Calculated properties

The (11-2) surface of γ-S in P2/c was studied in r2SCAN+rVV10, where its γ_surf equals 0.12 J m⁻².
lithium strontium vanadate in I-4 was studied in r²SCAN, where its formation energy per atom equals -2.87 eV/atom.